{"compound": "tetragonal PdNi12Ag3", "space_group": "P4/mmm", "method": "MS-B86bl", "remark": "doubtful: it includes the strain energy of another functional's geometry", "E_f [eV/atom]": 0.19}
{"compound": "triclinic Ba2HfBiO6", "space_group": "P-1", "method": "r²SCAN", "E_f [eV/atom]": -2.83}